When CaPbTe2 (space group R-3m) is calculated with PET-OMAD-S (machine-learned potential) (remark: without LO-TO splitting), the top zone-centre optical mode is 171 cm⁻¹.

When Mg2Sn2P3As (space group C2) is calculated with HISS (remark: without LO-TO splitting), the top zone-centre optical mode is 370 cm⁻¹.

When InLaF6 (space group Fm-3m, #225) (+2% (001) biaxial strain) is calculated with r²SCAN (remark: without LO-TO splitting), the top zone-centre optical mode is 561 cm⁻¹.

When Ba2SiSe5 (space group Cm, #8) is calculated with GGA-PBEsol (remark: without LO-TO splitting), the top zone-centre optical mode is 449 cm⁻¹.

When SnZnBr6 (space group R-3, #148) is calculated with r²SCAN (remark: without LO-TO splitting), the top zone-centre optical mode is 195 cm⁻¹.

We ran r²SCAN on In6AsPS4 (space group C2/m, #12) (remark: without LO-TO splitting) and found that its top zone-centre optical mode is 246 cm⁻¹.

When CaRhSn (space group P4/nmm) is calculated with HSE12s (remark: without LO-TO splitting), the top zone-centre optical mode is 211 cm⁻¹.

We ran GGA-PBEsol on Ga3InPAs3 (space group Amm2, #38) (remark: without LO-TO splitting) and found that its top zone-centre optical mode is 312 cm⁻¹.